Ni2CoW2Si4 [P3m1] was studied in r2SCAN, where its mass density equals 8.725 g/cm3, its mean nearest-neighbour distance equals 2.335 Å, its a-axis length equals 3.716 Å, its unit-cell parameter c equals 10.45 Å and its average of the 7 shortest interatomic distances from the W site equals 2.556 Å.
Within r2SCAN, PbPd7 [Fm-3m] is found to have a bulk modulus B of 165 GPa.
Within r2SCAN50, MoAsF6 [R-3] is found to have a maximum atom-resolved spin moment of 2.666 Bohr magnetons and a median energy of optical transitions of 14.50 eV.
V2NbSi [Ama2] (+0.5% equibiaxial strain in (100)) was studied in PET-MAD-S 1.6 (machine-learned potential), where its V/N equals 14 Å³ per atom.
Al6Si5 [R-3c] (uniaxial [0001] strain of -1%) was studied in MVS, where its harmonic mean of the directional hole effective masses equals 0.380 m_0.
Bi4Mg4CaBa [Cmme] was studied in LDA (remark: doubtful: it includes the strain energy of another functional's geometry), where its heat of formation equals -0.6 eV/atom.
Within r2SCAN, SnSi3C2Ge2 [Cm] (pressurized to 3 GPa) is found to have a density of electronic states g(E) within roughly 0.2 eV on either side of the Fermi level of 0.214 states/eV per atom.
Within LDA, Pb4H8N2S2 [C2/c] is found to have an average electron effective mass of 0.62 m_0.
CoIrV2 [R-3m] was studied in r2SCAN (remark: not the ground state; doubtful), where its G_VRH equals 60.69 GPa, its modulus of elasticity (Hill average) equals 166.9 GPa, its c11 equals 356.2 GPa, its c12 equals 176.5 GPa, its c13 equals 135.1 GPa and its c33 equals 394.8 GPa.
Pt2ZrLi [P4/mmm] (in the unit cell of LiNbPt2) was studied in PBEsol, where its theoretical energy band gap equals 0.0 eV.
Sr2Ge3Se8 [C2/m] was studied in PBEsol, where its heat of formation equals -0.6 eV/atom.
Within SevenNet-0 (machine-learned potential), P4SiSe8 [F-43m] is found to have a heat of formation of 0.0 eV/atom.
Within HISS, Dy2Pd3ZnSi4 [P-4m2] is found to have a theoretical energy band gap of 0.0 eV.
Within LDA, Ga3PAs2 [C2/c] (remark: doubtful: it includes the strain energy of another functional's geometry) is found to have a heat of formation of -0.1 eV/atom.
SnCuLa3Se7 [P6_3] was studied in MACE-MPA-0 (machine-learned potential), where its V/N equals 27 Å³ per atom.
Within r2SCAN, Ti2Al3Pt3 [R-3m] is found to have a c44 of 62.54 GPa, a Poisson's ratio (Voigt–Reuss–Hill average) of 0.292, a v_L (polycrystal) of 5.141 km s⁻¹, a speed of sound (shear waves, polycrystal) of 2.786 km s⁻¹ and a Debye temperature from elastic constants of 373.3 K.